{"formula": "Ni5SnSb", "sg": "P4/mmm", "case": "on the lattice of Pt5SnSb", "xc": "PBEsol+DMFT", "largest lasting moment of a d shell in the paramagnet [μB]": 0.212, "largest instantaneous moment of a d shell [μB]": 1.016, "mass enhancement of the quasiparticles": 1.892}
{"formula": "cubic Ni2Ti", "sg": "Fd-3m", "case": "-0.8% strain applied along the [001] axis", "xc": "PBEsol+DMFT", "largest lasting moment of a d shell in the paramagnet [μB]": 0.272, "largest instantaneous moment of a d shell [μB]": 1.655, "mass enhancement of the quasiparticles": 1.346}
{"formula": "Nb3Ir", "sg": "Pm-3n", "xc": "PBEsol+DMFT", "largest lasting moment of a d shell in the paramagnet [μB]": 0.050, "largest instantaneous moment of a d shell [μB]": 1.719, "mass enhancement of the quasiparticles": 1.087}
{"formula": "orthorhombic Ba2Ge3Mn4Pb", "sg": "Amm2", "xc": "PBEsol+DMFT", "largest lasting moment of a d shell in the paramagnet [μB]": 2.639, "largest instantaneous moment of a d shell [μB]": 3.062}
{"formula": "tetragonal HfSiTi", "sg": "I4/mmm", "xc": "PBEsol+DMFT", "largest lasting moment of a d shell in the paramagnet [μB]": 0.284, "largest instantaneous moment of a d shell [μB]": 1.654, "mass enhancement of the quasiparticles": 1.223}
{"formula": "tetragonal HfN2V", "sg": "I41/amd", "xc": "PBEsol+DMFT", "remark": "not the ground state", "largest lasting moment of a d shell in the paramagnet [μB]": 2.429, "largest instantaneous moment of a d shell [μB]": 2.693}
{"formula": "tetragonal Al3Cr", "sg": "I4/mmm", "xc": "PBEsol+DMFT", "remark": "not the ground state", "largest lasting moment of a d shell in the paramagnet [μB]": 1.620, "largest instantaneous moment of a d shell [μB]": 2.458}
{"formula": "IrNiSi", "sg": "P42/mmc", "xc": "PBEsol+DMFT", "largest lasting moment of a d shell in the paramagnet [μB]": 0.049, "largest instantaneous moment of a d shell [μB]": 0.984, "mass enhancement of the quasiparticles": 1.151}